Computed values

* MoRu2, slab model of the (0001) surface, thickness: approx. 13 Å: HSE06 calculated bandgap energy 0.00 eV